First-principles data

Formula & Symmetry & System & Functional & Remark & Result \\
\hline
hydroxylated ($\bar{1}$11)-oriented monoclinic HfO$_2$ surface with 2.3 × 10¹⁴ terminal and 2.3 × 10¹⁴ bridging OH per cm² & - & band of the O-H stretch of weakly hydrogen-bonded OH bonded to Al and Hf (one mode per cell) at the reacting site after the step O-H* + AlEt3 → O-AlEt2* + C2H6, 1.3 nm² surface cell & rev-vdW-DF2 & such values missed their lab check in r2SCAN+rVV10; the product may have lower forms & harmonic wavenumber 3587 cm⁻¹ \\
diamond-cubic Ge & Fd-3m & Al on Ge's site next to N on Ge's site, at the measured lattice, charge 0, C3v symmetry, local vibrational mode: the 3rd highest of 4, shared by the defect's N and Al, 2-fold degenerate & r2SCAN & - & change in harmonic vibrational frequency on ¹⁵N labelling of the ¹⁴N atom of the defect -1.6 cm⁻¹ \\
antipolar orthorhombic (Pbca) HfO2 with Eu on 12.5% of the cation sites and compensating vacancies on 3.12% of the O sites & - & stress-free, one quasi-random Hf28Eu4O62 cell & LDA & not checked against measurements & energy relative to the polar o-phase (Pca2_1) -2.2 meV per formula unit \\
formation of 2 H* from surface-bound H$_2$ on the (211) facet of Ir with CH$_2$CHCH$_2$ already adsorbed at an areal density of 1.8 nm⁻² & - & supercell area of 1.09 nm² & harmonic transition-state theory on optB88-vdW//rev-vdW-DF2 & the same calculation in rev-vdW-DF2 missed its lab check on clean surfaces' barriers; the saddle is mainly another motion than the bond's breaking & log10 of the reverse rate constant in s⁻¹ at 300 °C, per site at unit coverages 0.6; log₁₀ of the reaction probability per gas-surface collision at 300 °C, without blocking by the layer -2.2 \\